DFT results

We ran r2SCAN+rVV10 on Pm-3m Ca3SnO(100) on I4/mmm Sr4P2O(001) and found that its work of separation is 0.831 J/m², its shortest distance across is 2.35 Å and its interface dipole is 0.388 eV.
When AlFe8Nb3 (P3m1) is calculated with DFT (r2SCAN), the smallest cell that fits InP(001) within 2% is 70 Å² and the strain at the best simple match to InP(001) is 1.3 %.
When the interface between a-Al0.6Si0.4O1.24N0.31 and GaN is calculated with dielectric-dependent PBE0 (remark: a learned potential made the glass), the calculated insulator gap is 6.67 eV.
When monoclinic CuAl(001) covered by monoclinic Nb6C5(11-1) is calculated with r2SCAN+rVV10, the work of separation is 3.58 J/m², the shortest distance across is 1.96 Å and the contact potential is -0.842 eV.